Computed values

[r2SCAN meta-GGA] bronze-phase titanium dioxide, (010) surface, TiO₂-terminated, with TiO₂ beneath, from the bulk band edges: ionization potential (IP) = 7.60 eV [expt.: TiO2 (anatase, I41/amd): ionisation energy 7.3 eV (valence band maximum relative to vacuum)]